First-principles data

Q: What does HSE06 (VASP, unrelaxed, spin orbit: False) give for In substituting for Ge in the amorphous Ti0.50(Si,Ge)0.50 contact film on Si0.5Ge0.5 (site 15 with 5 Ti, 2 Ge and 2 Si neighbors, wide sample 4)?
A: The energy of segregation from the bulk is -0.47 eV and the n-SBH change is 0.01 eV.

Q: What does HSE06 (VASP) give for O2 on Ni(111) with 1/2 ML O*?
A: The O2 dissociation activation energy Ea is 2.78 eV, the dissociative adsorption energy of O2 is 0.66 eV and the Φ before O2 adsorption is 6.93 eV.

Task: estimate the HSE06 (CP2K, on relaxed structures, arrangements: 3) result for C hopping along O-Si⁴⁺-O at a Si(110)/SiO2 interface, model A (around 8: Si-O-Si 129° and 153°) at +4.0% strain.
Answer: energy difference for the hop (final minus initial) -0.230 eV

Q: What does hybrid DFT (HSE06) give for the Sb jump across site 5 (∠Si–O–Si = 131°) along Si³⁺–O–Si⁴⁺ in model A of the Si(110)–SiO2 interface?
A: The form. energy w.r.t. the atom in c-Si is 1.53 eV.

Task: estimate the r²SCAN (VASP, relaxed, k points: 4) result for B for Si in plane 4 (site 2, with 4 Si as neighbours) at a contact of amorphous Ti0.50Si0.50 on Si, sample 10.
Answer: energy of segregation from the bulk -0.37 eV, n-SBH change 0.812 eV and volume increase due to the dopant -11.1 Å^3

Task: estimate the r²SCAN (our DFT code, on a learned potential's structure, cutoff ev: 520, lead ang: 28, mesh ang: 30, transmission mesh ang: 130) result for the Cu Σ5(310) STGB.
Answer: grain boundary specific resistivity 0.153 fΩ m²

Task: estimate the r²SCAN (VASP, unrelaxed, k points: 2) result for the phosphorus dopant replacing silicon at site 2 of atomic plane 2 (coordinated by 4 Si) at the interface between silicon and amorphous Ni0.50Si0.50, sample 2.
Answer: energy of segregation from the bulk -0.62 eV and n-SBH change -0.489 eV

Q: What does r²SCAN (VASP, free layers: 2, k points: 12, layers: 6) give for O on 2 ML Pd/Pt(111)?
A: The E_ads(O) at 1/4 ML is -1.56 eV.

Task: estimate the PET-MAD (a learned potential) result for chemisorbed oxygen on Ru(0001) with -2.5% lattice strain.
Answer: E_ads(O) at 1/4 ML -3.44 eV, ΔE_ads(O, 1/4 → 1/2 ML) -3.29 eV, adsorption energy of oxygen on increasing the coverage from 1/2 to 1 ML -2.19 eV and ν⊥(O) at 1/4 ML 526 cm^-1

Q: What does HSE06 (VASP, unrelaxed, datasets: semicore) give for the in-film P-on-Si substitution with 7 Ti and 2 Si neighbours at the a-Ti0.50Si0.50-on-Si contact (site 19, wide sample 5)?
A: The energy of segregation from the bulk is -0.84 eV and the n-SBH change is -0.008 eV.

Task: estimate the kinetic Monte Carlo on BEEF-vdW (VASP, hop ceiling: 0.1, runs: 64) result for chemisorbed O on 1 ML Mo/W(110) after dosing 1.38 L of O2 at 300 K.
Answer: O* coverage 0.35 ML

Q: What does the mean of r²SCAN and BEEF-vdW give for an O-covered Al monolayer on Al/Ag(111) under a strain of -4%?
A: The E_ads(O) at 1/4 ML is -4.64 eV, the Φ(1/4 ML) − Φ(clean) is 0.10 eV and the ΔE for exchanging the top two layers in the presence of oxygen is 0.00 eV atom⁻¹.